rVV10 run on VPt₄S₃Se₇ [Cm], Bi at the Pt position (Bi_Pt) (site 4 of 4), Bi doping level: 25% finished: cell length a = 22.61 Å, lattice parameter b = 3.746 Å, cell length c = 8.529 Å, average of the 6 shortest interatomic distances from the doping site = 2.881 Å, relative change in mean atomic volume = 6.636 %
HSE06 run on chalcopyrite AgAlSe2 [I-42d], Na substituting for Ag, 1 in 10 finished: cell length a = 6.048 Å, cell length c = 10.92 Å, average of the 4 shortest interatomic distances from the doping site = 2.783 Å, relative change in mean atomic volume = 0.708 %
r²SCAN run on Co₆PdNi [P3m1], Cu at the Co position (Cu_Co) (site 5 of 6), Cu doping level: 16.7% finished: cell length a = 2.538 Å, cell length c = 16.41 Å, average of the 12 shortest interatomic distances from the doping site = 2.537 Å, relative change in mean atomic volume = 1.234 %
r²SCAN run on In₂AlAs₃ [C222₁] finished: cell length a = 5.967 Å, lattice parameter b = 17.82 Å, cell length c = 5.960 Å
r²SCAN run on Sr₂Pd₃CuZn₄ [P4̄m2], Au at the Zn position (Au_Zn) (site 3 of 3), Au doping level: 12.5% finished: cell length a = 4.378 Å, cell length c = 10.31 Å, average of the 5 shortest interatomic distances from the doping site = 2.700 Å, relative change in mean atomic volume = 1.604 %
r²SCAN run on LaMoO₄ [C2/c] finished: cell length a = 7.207 Å, lattice parameter b = 11.57 Å, cell length c = 5.151 Å
r²SCAN run on ZrTiVN₃ [P3m1] finished: cell length a = 3.067 Å, cell length c = 7.422 Å
r²SCAN run on Fe₂Pt₅Ni₃ [P4/mmm], Ir at the Pt position (Ir_Pt) (site 2 of 3), Ir doping level: 10% finished: cell length a = 2.710 Å, cell length c = 18.23 Å, average of the 12 shortest interatomic distances from the doping site = 2.631 Å, relative change in mean atomic volume = -0.424 %
r²SCAN run on Na3MoCl6 [P-31c], Cr substituting for Mo, 1 in 4 finished: cell length a = 6.835 Å, cell length c = 12.22 Å, average of the 6 shortest interatomic distances from the doping site = 2.370 Å, relative change in mean atomic volume = -0.854 %
r²SCAN run on B2 CoSi, Mn at the Co position (Mn_Co), 1 out of 16 finished: cell length a = 2.759 Å, average of the 8 shortest interatomic distances from the doping site = 2.367 Å, relative change in mean atomic volume = -0.455 %
PBEsol run on MnFe₂PtPd₂ [P1̄] finished: cell length a = 3.861 Å, lattice parameter b = 4.566 Å, cell length c = 5.301 Å, crystallographic density Dx = 11.70 g/cc, nearest-neighbor distance averaged over all atoms = 2.601 Å, average distance d_avg from Mn to the 12 nearest atoms = 2.698 Å
r²SCAN run on LuNi [Pnma] finished: cell length a = 6.903 Å, lattice parameter b = 4.017 Å, cell length c = 5.310 Å, crystallographic density Dx = 10.54 g/cc, nearest-neighbor distance averaged over all atoms = 2.631 Å, minimum atomic pair distance r_min = 2.460 Å